DFT results

## monoclinic W₄Nb (C2/m)
r2SCAN results
shortest distance between two atoms: 2.728 Å

## monoclinic TaTe₂Br₂ (C2/m), Sb substitutional on Te (SbTe) (4-fold site), 1 of 16 replaced
r²SCAN+rVV10 results
substitution energy: 0.56 eV

## orthorhombic PdRbCsSe₂ (Imm2), neutral O at an interstitial site (Oᵢ), supercell size: 35 atoms, reference: pure elements
r2SCAN results
formation energy: -1.10 eV

## Co3GaN (R-3m)
HSE06 results
remark: doubtful: the cells may be in different spin or electronic states, so their differences needn't come from the stated change
largest spin moment on one atom: 1.122 μB